{"compound": "TaCoGe", "space_group": "#62", "method": "BLYP", "N(E) within ~0.4 eV of E_F [states/eV per atom]": 0.549}